DFT results

| Formula | Symmetry | System | Functional | V/N [Å³/atom] |
|---|---|---|---|---|
| Ni2GeO4 | Fd-3m | at 7.5 GPa | rigid-ion Morse (force field) | 10 |